Simulation summary

Calculations on K2NaTaO8 (I-42m) with r²SCAN yield a volumetric mass density of 4.072 g/cm3, a mean NN distance of 1.817 angstrom, a length of lattice vector a of 6.680 angstrom, a cell length c of 7.498 angstrom and a ⟨dNN⟩ (Ta site, 8-fold coordination) of 2.029 angstrom.

Calculations on CmNi₂ (No. 227) with PBEsol (remark: not the ground state) yield a calculated band-gap energy of 0.00 eV.

With LAK, we obtain for HfY₃O (No. 221) a formation energy of -1.08 eV/atom.

With HSE06, we obtain for TeS₂ (No. 5) (under an applied pressure of 1 GPa) a calculated lowest direct bandgap of 2.059 eV.